Simulation summary

Calculations on the (100) surface of Ti2Sn3 (Cmce) (ending in TiSn2 over TiSn) with DFT-r2SCAN yield a work function of 3.97 eV.